Simulation summary

At the transition-state theory on ωB97M-V//r2SCAN+rVV10 level, MoO2Cl2 adsorbed on a full inhibitor layer of 1,3-dimethylimidazol-2-ylidene (bound by IMe + H* → C5H9N2*; 0.7 per nm²) on a-SiO2 with an OH site density of 4.1 sites/nm² (1.45 nm² cell) (remark: not checked against measurements; one patch of a glass that a learned potential made; the slab has a lower form; with estimated vibrations) shows a Arrhenius activation energy of molecular desorption (400 °C) of 1.51 eV, a log10 of the rate constant of molecular desorption in s⁻¹ (250 °C) of 3.0, a log10 of the rate constant of molecular desorption in s⁻¹ (400 °C) of 6.2 and a log10 of the rate constant of molecular desorption in s⁻¹ (550 °C) of 8.3.

At the RPBE on rescaled r2SCAN geometries level, hydrogen at an interstitial site (H_i) in titanium disilicide (TiSi2) (No. 70) (most stable site, H taken from H2 gas) (remark: not checked against measurements) shows a solution energy (without zero-point energy) of 0.66 eV and a solution energy (with zero-point energy from r2SCAN) of 0.74 eV.

According to r2SCAN on r2SCAN+rVV10 geometries, a Mo atom (in Cl2MoO; bonded to O and 2 Cl, and to 2 W of the surface) of the adsorbed product of the step MoO2Cl2 → MoOCl2* + O* on clean (110) surface of tungsten (coverage 0.88 per nm²) (remark: the product may have lower forms) has a Bader charge of Mo (ground state) of 0.89 e, a Bader charge of Mo (with the core hole, counting its charge) of 0.52 e and an adsorbate's gain of Bader electrons with the core hole (which overstates the charge transfer) of 1.25.

According to binary-encounter-Bethe (BEB) theory on Hartree-Fock orbitals with an ωB97M-V threshold, gaseous ZnMe2(PMe3) (name: dimethyl(trimethylphosphine)zinc) (remark: not checked against measurements) has an electron-impact ionization rate coefficient (Maxwellian electrons, kT = 2 eV) of 8.7e-16 m³/s, an electron-impact ionization rate coefficient (Maxwellian electrons, kT = 3 eV) of 5.6e-15 m³/s, an electron-impact ionization rate coefficient (Maxwellian electrons, kT = 5 eV) of 3.1e-14 m³/s and an electron-impact ionization rate coefficient (Maxwellian electrons, kT = 10 eV) of 1.5e-13 m³/s.

According to transition-state theory on HSE06-D3(BJ)//r2SCAN+rVV10, tricarbonyl(trimethylenemethane)ruthenium adsorbed on a full inhibitor layer of bis(dimethylamino)dimethylsilane (bound by SiMe2(NMe2)2 + H* → SiC4H12N* + C2H7N; 2.0 per nm²), less one molecule per cell, on a-TiO2 with an OH site density of 4.1 sites/nm² (1.46 nm² cell, gas at 10 Pa) (remark: not checked against measurements; one patch of a glass that a learned potential made; with estimated vibrations) has a log10 of the equilibrium fractional coverage by the intact molecule, ignoring reactions (250 °C) of -6.0.

According to CCSD(T)//PBE0-D3(BJ), the gas-phase reaction Sc(NH2)3 → Sc(NH2)2 + NH2 (remark: not checked against measurements) has a bond dissociation enthalpy at 298 K of 432.7 kJ/mol.

According to ωB97X-D3(BJ), the formation of WO2(SiH2Cl)Cl from WO2Cl2 and SiH2 via gas-phase insertion has a reaction entropy at 298 K and 1 bar of -140.2 J/(mol K) and a zero-point contribution to the reaction enthalpy of 15.5 kJ/mol.

According to HSE06 ΔSCF on r2SCAN geometries, the lithium-sulfur pair (Li_Zn–S_O) in B4 zinc monoxide (charge -1, atom: Zn with 3 O at 1.97 to 1.98 Å and 1 S at 2.23 Å, 2.2 Å from the defect) (remark: such values missed their lab check, which had only other elements) has a core-level Zn 2p binding-energy shift (relative to the perfect crystal) of -0.38 eV.

At the PBE0-D3(BJ)//ωB97X-D3(BJ) level, the gas-phase reaction e + WSCl → WS + Cl⁺ + 2e (remark: not checked against measurements; a ground state's spin is unsure) shows a thermochemical threshold energy at 0 K of 17.90 eV.

At the PBEsol level, elemental ruthenium (Ru) (No. 194) (under a constant hydrostatic tension of 2 GPa, in tension along [0001], other stresses relaxed, stress and strain counted from the hydrostatic state) shows a true tensile stress (at 1% tensile strain) of 5.79 GPa, a true tensile stress (at 2.5% tensile strain) of 14.0 GPa and a true tensile stress (at 5% tensile strain) of 26.0 GPa.

According to transition-state theory on rev-vdW-DF2//r2SCAN+rVV10, the reaction AsH3(g) → AsH2* + H* (dissociative adsorption; AsH2 goes to the Ge atom and H to the Sn atom) at neighbouring atoms of two dimers in one row (bare Ge and bare Sn) on clean Ge(001)-(2×1) surface (2.56 nm² cell) (remark: r2SCAN+rVV10 missed its lab check on barriers; the adsorbed state is at another site) has a log10 of the rate constant of crossing the barrier in s⁻¹ (from the adsorbed state, 300 °C) of 7.3, a log10 of the rate constant of crossing the barrier in s⁻¹ (from the adsorbed state, 400 °C) of 8.0 and a log10 of the rate constant of crossing the barrier in s⁻¹ (from the adsorbed state, 500 °C) of 8.6.

According to PBE0-D3(BJ)//ωB97X-D3(BJ), the process e⁻ + W(NH2)2 → W(NH2)⁻ + NH2 (DEA, gas phase) (remark: not checked against measurements; a ground state's spin is unsure) has a thermochemical threshold energy at 0 K of 3.53 eV.

According to PBEsol on HSE06 geometries, a lanthanum atom occupying a zirconium lattice site (La_Zr) in hafnium zirconate (HfZrO4) (No. 7) (polar orthorhombic phase, Hf and Zr in alternate (001) planes, charge 0, spin 1/2, about C1 symmetry, nucleus: Hf with 7 O at 2.01 to 2.34 Å, 2.08 Å from the atom with the most spin) (remark: a lower, rearranged state exists; the isotropic part lacks core polarization) has an isotropic ¹⁷⁷Hf hyperfine coupling a of -16.4 MHz and an axial ¹⁷⁷Hf hyperfine coupling b (A∥ = a + 2b) of -0.76 MHz.

At the LAK on r2SCAN geometries level, an O atom (bonded to 2 In, 1 Ga and 1 Zn; 3.39 Å from the defect) at interstitial H (charge +1; as a hydroxyl; nearest metals Zn at 2.4 Å, In at 2.6 Å, In at 2.9 Å, In at 3.1 Å and Ga at 3.2 Å) in reduced-density amorphous InGaZnO4 (ρ = 5.24 g cm⁻³) (remark: such values missed their lab check; a learned potential made the glass) shows a quadrupole coupling C_Q of ¹⁷O of -3.35 MHz.

According to LDA, polar orthorhombic (Pca21) HfO2 with Ca on 3.12% of the cation sites and compensating vacancies on 1.56% of the O sites (stress-free, one quasi-random Hf31CaO63 cell) (remark: not checked against measurements) has a Hill bulk modulus of 232 GPa and a Hill shear modulus of 112 GPa.

At the r2SCAN-D4//ωB97X-D3(BJ) level, the gas-phase dissociative ionization e⁻ + TiCp2 → TiCp⁺ + Cp + 2 e⁻ (remark: not checked against measurements) shows a thermochemical threshold energy at 0 K of 10.21 eV.